Computed values

formula; symmetry; case; method; remark; result
Sn2SSe; R3m, no. 160; indium at the tin position (InSn) (next to 3 S), 1 out of 14; vdW-DF-cx; doubtful: it includes the strain energy of another functional's geometry; substitution energy E_sub 0.12 eV
Cd5Hg3Se2Te6; Pmm2; Br substituting for Te (site 2 of 4), 1 in 12; vdW-DF3-opt2; doubtful; substitution energy E_sub -0.44 eV
MgCuSb; Cmc21; neutral Mg-on-Cu antisite, 24-atom cell, from the pure elements; SevenNet-l3i5 (machine-learned potential); -; defect formation enthalpy ΔH_f 0.28 eV
tungsten molybdenum aluminum nitride WMo2AlN4; P3m1, no. 156; neutral vacancy on the molybdenum sublattice (VMo) (site 1 of 2), 32-atom supercell; DFT-r2SCAN; -; DOS within ~0.4 eV of E_F 0.401 states/eV per atom
tantalum manganese telluride TaMnTe2; -; neutral vacancy on the tellurium sublattice (VTe) (4-fold site) in a sheet, 32-atom supercell; DFT-PBEsol; -; work function 4.32 eV
A-type Y2O3; P-3m1; Ba substituting for Y, 1 in 18; DFT-PBEsol; -; "net spin magnetic moment per cell 0.925 μB; largest local spin magnetic moment μ_spin 0.083 μB"
calcium platinum gallium phosphide Ca2Pt7GaP3; F222, no. 22; antimony at the phosphorus position (SbP) (4-fold site), 1 out of 12; SCAN+rVV10; doubtful: it includes the strain energy of another functional's geometry; substitution energy E_sub 1.65 eV
cesium gold bromide Cs5AuBr4; I4/mmm, no. 139; (100)-oriented surface, film thickness 10.2 Å; DFT-HSE06; -; surface energy γ 0.16 J m⁻²
platinum zinc silicide Pt7ZnSi2; I4/mmm, no. 139; (100)-oriented surface, film thickness 7.9 Å; DFT-r2SCAN; -; work function 5.13 eV
Al3BAsP3; Cm, no. 8; -; GFN1-xTB (tight binding); -; "longitudinal sound velocity v_l (polycrystalline) 7.034 km s⁻¹; transverse sound velocity v_t of the polycrystalline aggregate 3.907 km s⁻¹; θ_D^el 485.3 K"
BiAsSe(110) slab; Pnma, no. 62; film thickness 8.7 Å; DFT-r2SCAN; -; computed minimum direct band gap 1.252 eV
TaWGe2Si2; P4/mmm, no. 123; neutral vacancy on the germanium sublattice (VGe), 24-site supercell, all Δμ = 0 relative to the elemental phases; DFT-r2SCAN; -; defect formation enthalpy ΔH_f 2.46 eV
intermetallic MoIr2; -; (001) slab, film thickness ca. 11 Å, {0001} surface in the underlying hexagonal setting, Co substitution at the outermost Ir positions; DFT-HSE06; -; "DOS within ~0.2 eV of E_F 0.510 states/eV per atom; spin polarization near the Fermi level 16.23 %; largest local spin magnetic moment μ_spin 2.053 μB"
Ga4AlBAs4Sb2; Cm; -; SevenNet-0+D3(BJ) (machine-learned potential); -; bulk modulus K 68 GPa
Y4As3Te; P63/mmc, no. 194; neutral vacancy on the arsenic sublattice (VAs) (site 2 of 2), 48-site supercell, all Δμ = 0 relative to the elemental phases; DFT-r2SCAN; -; defect formation enthalpy ΔH_f 4.47 eV
CaLaSe2; I41/amd; P substituting for Se, 1 in 16; DFT-r2SCAN; -; DOS within ~0.4 eV of E_F 0.373 states/eV per atom